Formula; Case; Method; Remark; Result
amorphous InGaZnO4 of low density (5.24 g/cm³); O atom (bonded to 4 In at 2.14 to 2.22 Å), defect-free, quenched sample 6; r²SCAN; "such values missed their lab check; a learned potential made the glass; the sign means little, as η is near 1"; "C_Q(¹⁷O) 1.81 MHz; electric field gradient asymmetry parameter 0.90"
amorphous In-Ga-Zn-O (In:Ga:Zn = 2:2:1); O atom (bonded to 2 In, 1 Ga and 1 Zn at 1.90 to 2.63 Å), defect-free, quenched sample 6; LAK on r2SCAN geometries; "such values missed their lab check; a learned potential made the glass"; C_Q(¹⁷O) 3.73 MHz
amorphous In-Ga-Zn-O (In:Ga:Zn = 2:1:2); "O atom (bonded to 2 In and 1 Zn; 3.24 Å from the defect) at an O vacancy (charge 0; the missing O was bonded to 1 In, 1 Ga and 1 Zn; nearest metals Zn at 1.7 Å, In at 1.8 Å, Ga at 2.4 Å, Zn at 2.9 Å and In at 3.2 Å)"; r²SCAN; "such values missed their lab check; a learned potential made the glass"; "C_Q(¹⁷O) 5.64 MHz; electric field gradient asymmetry parameter 0.84"
amorphous In-Ga-Zn-O (In:Ga:Zn = 2:1:1); "O atom (bonded to 2 In, 1 Ga and 1 Zn; 2.96 Å from the defect) at an O vacancy (charge 0; the missing O was bonded to 3 In and 1 Zn; nearest metals In at 1.8 Å, In at 2.0 Å, Zn at 2.1 Å, In at 2.6 Å and Ga at 3.3 Å)"; LAK on r2SCAN geometries; "such values missed their lab check; a learned potential made the glass"; C_Q(¹⁷O) -5.54 MHz